Crystal  Case  Method  Remark  O 1s BE shift (initial state only) vs. mean O BE of the defect-free film [eV]  ΔE_B(O 1s, initial state) with respect to the same site in the defect-free cell [eV]
a-InGaZnO4 obtained at a quenching rate of 3 K ps⁻¹  O atom (bonded to 2 In, 1 Ga and 1 Zn; 3.07 Å from the defect) at an O vacancy holding two H (charge 0; as two H on metals; the missing O was bonded to 2 In and 1 Ga; nearest metals Ga at 1.9 Å, In at 2.0 Å, In at 2.5 Å, Zn at 3.1 Å and Ga at 3.4 Å)  DFT-r2SCAN  not checked against measurements; a learned potential made the glass; with the core hole its sign may differ  -0.07  -0.04